MgLa2O4 (space group Cmce, No. 64), Ga substitutional on Mg (GaMg), 1 out of 4 by r2SCAN+D4 -> computed widest gap near the Fermi level 2.851 eV, computed gap between filled and empty levels 0.000 eV
Ca2MgAu (space group P4/mmm, No. 123), (110) slab, thickness t = 5.1 Å by r2SCAN meta-GGA -> surface energy 0.60 J/m2
LaAuAgGe2 (space group I-4m2, No. 119), (100) slab, thickness t = 8.7 Å by DFT (PBEsol) -> density of states within about 0.2 eV of the Fermi level 0.511 states/eV per atom
Co5NiAl6 (space group P2/m, No. 10), (100) slab, thickness t = 12.0 Å by r2SCAN meta-GGA -> work function 4.91 eV
NbRu2Al (space group Fm-3m, No. 225), Ti substitutional on Al (TiAl), 1 out of 8 by DFT (PBEsol) -> substitution energy 0.55 eV
Janus SnSSe by r2SCAN+D3(BJ) -> volume 24.6 Å³/atom
Ag2HgGeTe3S (space group P1, No. 1) by PET-OMAD-S (machine-learned potential) -> volume 28.9 Å³/atom
WMo2Co2 (space group I4mm, No. 107), (110) slab, thickness t = 8.8 Å by mBEEF -> density of states within about 0.2 eV of the Fermi level 0.742 states/eV per atom, spin polarisation near the Fermi level -14.70 %, largest spin moment on one atom 1.142 μB
Ba3Nb2CrO9 (space group P-3m1, No. 164) by SevenNet-0 (machine-learned potential) -> shear modulus (Hill average) 70.72 GPa, Young's modulus (Hill average) 176.2 GPa, elastic constant C11 212.7 GPa, elastic constant C12 68.93 GPa, elastic constant C13 65.58 GPa, elastic constant C33 214.2 GPa
MoReS2Te2 (space group P3m1, No. 156), Nb substitutional on Re (NbRe) (site 1 of 2), 1 out of 6 by DFT-LDA -> density of states within about 0.4 eV of the Fermi level 0.410 states/eV per atom
Ca3Pd2 (space group R-3), neutral Pd-on-Ca antisite (14-fold site), 30-atom cell by r2SCAN meta-GGA -> mean outward shift of the defect site's first shell of neighbours -0.113 Å, largest shift of a host atom 0.298 Å
SrCu2SnSb2 (space group P-3m1, No. 164), neutral Sb-site vacancy (VSb), 24-site supercell, all Δμ = 0 relative to the elemental phases by DFT (PBEsol) -> formation energy 2.16 eV
HfZrAs2S2 (space group Imm2, No. 44), (100) slab, thickness t = 5.3 Å by HISS (remark: doubtful) -> density of states within about 0.2 eV of the Fermi level 0.293 states/eV per atom
Ir2Co5 (space group R-3m, No. 166), (11-20) slab, thickness t = 3.9 Å by PBEsol+DMFT -> largest lasting moment of a d shell in the paramagnet 1.286 μB, largest instantaneous moment of a d shell 1.789 μB, mass enhancement of the quasiparticles 2.788
FeCo2NiB4 (space group Pm, No. 6), Cr substitutional on Fe (CrFe), 1 out of 4 by PBEsol+DMFT -> largest lasting moment of a d shell in the paramagnet 0.343 μB, largest instantaneous moment of a d shell 1.863 μB
Sr6S5Se (space group C2/m, No. 12) by r2SCAN meta-GGA (remark: doubtful) -> electron effective mass 0.41 m_e
Ag6SiSO8 (space group I41/amd, No. 141) by HSE06 hybrid DFT (remark: doubtful) -> computed widest gap near the Fermi level 0.989 eV
MgYAu2 (space group P63/mmc, No. 194), (10-10) slab, thickness t = 8.0 Å by HSE06 hybrid DFT -> work function 3.81 eV
Sc3Cu2Zn3 (space group P-62m, No. 189) by DFT-LDA -> density of states within about 0.4 eV of the Fermi level 0.826 states/eV per atom
Y2SbTe (space group P4/mmm, No. 123) by r2SCAN meta-GGA -> lattice constant a 4.376 Å, lattice constant c 6.171 Å, density 6.003 g/cm³, mean distance to the nearest neighbour 3.086 Å, shortest distance between two atoms 3.086 Å
Ca3CuIn3Si2 (space group P-62m, No. 189), (10-10) slab, thickness t = 6.2 Å by HSE03 -> density of states within about 0.2 eV of the Fermi level 0.676 states/eV per atom
Ti2AlC MAX phase (space group P63/mmc, No. 194), Bi substitutional on Ti (BiTi), 1 out of 16 by DFT (PBEsol) -> density of states within about 0.4 eV of the Fermi level 0.414 states/eV per atom
ZrRu3C (space group Pm-3m, No. 221), Ti substitutional on Zr (TiZr), 1 out of 8 by DFT (PBEsol) -> density of states within about 0.4 eV of the Fermi level 0.332 states/eV per atom
Ga2SiO5 (space group Cmcm, No. 63), Ni substitutional on Ga (NiGa), with 25% nickel by HISS -> computed gap between filled and empty levels 2.441 eV, net spin moment of the cell 1 μB, largest spin moment on one atom 0.894 μB